Calculations on AgAsSSe (010) (Pm) (terminated by a half-occupied layer of AsS, with AgSe beneath) with r²SCAN yield a surface energy of 0.2 J/m². Calculations on C15 Al₂U (100) (terminated by a half-occupied layer of Al, with U beneath) with r²SCAN yield a surface energy of 1.6 J/m². With r²SCAN, we obtain for O₂SrZn (101) (Pnma) (Zn-terminated, with Sr and O beneath) a surface energy of 0.9 J/m². Calculations on S₅SnSr₂ (041) (P2₁2₁2) (terminated by S (out of SnS₅), with Sr₄S₃, 2 S, SnS₄ (out of SnS₅) and Sn beneath) with r²SCAN yield a surface energy of 0.4 J/m². Calculations on Al₂CaGe₂O₈ (0001) (P-3) (terminated by a half-occupied layer of Ca, with 3 O beneath) with r²SCAN yield a surface energy of 0.9 J/m². Calculations on C₂NbTi (110) (P4/mmm) (C2NbTi-terminated, with C2NbTi beneath) with r²SCAN yield a surface energy of 1.6 J/m². With r²SCAN, we obtain for FeGe₂Rh₄ (10-11) (R-3m) (Rh-terminated, with Ge, Rh and Fe beneath) a surface energy of 1.9 J/m². With r²SCAN, we obtain for F₄LaRb (100) (Pnma) (terminated by a half-occupied layer of F, with F beneath) a surface energy of 0.5 J/m². With r²SCAN, we obtain for Cr₅P₃Zr (100) (P2₁/m) (Cr-terminated, with P beneath) a surface energy of 1.9 J/m². With r2SCAN+rVV10, we obtain for Ga₂Se₄Sr (011) (Cccm) (terminated by 2 Se, with Ga beneath) a surface energy of 0.4 J/m². With r²SCAN, we obtain for Al₃B₄O₁₂Pr (11-1) (C2/c) (terminated by 2 O, with O, Al, O and B₃O₂ beneath) a surface energy of 0.9 J/m². Calculations on the (102) surface of ErAsTe (Pnma) (ending in As over Te, Te, As and Er) with r²SCAN yield a surface energy of 0.8 J/m². With r²SCAN, we obtain for the (3-2-12) surface of Sr6YRh(BO3)6 (R-3) (ending in O over O, O and O) a surface energy of 1.0 J/m². With r²SCAN, we obtain for the (100) surface of BaRuZn2Ga (P4/mmm) (ending in half a plane of BaZn over RuZnGa) a surface energy of 1.1 J/m². With r²SCAN, we obtain for F₅KLiY (100) (P2₁/c) (KF-terminated, with F beneath) a surface energy of 0.5 J/m². Calculations on ordered Ta₀.₅Nb₂.₅C₂ (001) (C2/m) (terminated by a half-occupied layer of Nb, with Nb and C beneath) with r²SCAN yield a surface energy of 2.8 J/m². With r²SCAN, we obtain for the (11-2) surface of SiO2 (C2/c) (ending in O over O) a surface energy of 1.4 J/m². Experimentally, SiO2 (amorphous) has a mean surface energy of 0.259 J/m² (296 K, surface in air, HF solution calorimetry). With r²SCAN, we obtain for orthorhombic Ge₃Ru₂ (010) (Ru-terminated, with RuGe₂ beneath) a surface energy of 2.2 J/m². With r²SCAN, we obtain for IrSnY (210) (Pnma) (Ir-terminated, with Y beneath) a surface energy of 1.2 J/m². With r2SCAN+rVV10, we obtain for PdSe₂Tl₂ (110) (Pbam) (Tl-terminated, with Se and Tl beneath) a surface energy of 0.4 J/m². With r²SCAN, we obtain for As₂Ca₄S (100) (I-42d) (terminated by a half-occupied layer of S, with 2 Ca beneath) a surface energy of 0.7 J/m². Calculations on Si₄Y₅ (010) (P2₁/c) (terminated by 3 Y, with Y beneath) with r²SCAN yield a surface energy of 1.3 J/m². Calculations on Ag₂BaGe₂ (112) (I4/mmm) (Ge-terminated, with BaAg₂ beneath) with r²SCAN yield a surface energy of 0.7 J/m². With r²SCAN, we obtain for O₃Rh₂ (010) (Pbcn) (O-terminated, with 2 O beneath) a surface energy of 2.0 J/m². With r2SCAN+rVV10, we obtain for rock-salt TeY (110) (terminated by a half-occupied layer of TeY, with TeY beneath) a surface energy of 0.8 J/m². With r²SCAN, we obtain for the (010) surface of La2Ru2Ga3 (P-1) (ending in La over Ga) a surface energy of 1.1 J/m². With r2SCAN+rVV10, we obtain for Ba₃MgO (110) (Pm-3m) (terminated by a half-occupied layer of Ba, with BaMgO beneath) a surface energy of 0.6 J/m². With r²SCAN, we obtain for CaCu₄P₂ (100) (P4₂/mnm) (P-terminated, with Cu beneath) a surface energy of 1.2 J/m². Calculations on Ca₃Fe₃N₅ (10-1) (P-1) (Ca-terminated, with Fe beneath) with r²SCAN yield a surface energy of 0.9 J/m². With r²SCAN, we obtain for Ca₂Ge₂InLi (100) (Pnma) (LiCa-terminated, with CaIn beneath) a surface energy of 0.9 J/m². Calculations on Ag₂GaMg (110) (Fm-3m) (Ag2GaMg-terminated, with Ag2GaMg beneath) with r²SCAN yield a surface energy of 0.8 J/m². With r²SCAN, we obtain for the (010) surface of Ca2Pt2ZnAl (Ibam) (ending in Ca over Pt) a surface energy of 0.6 J/m².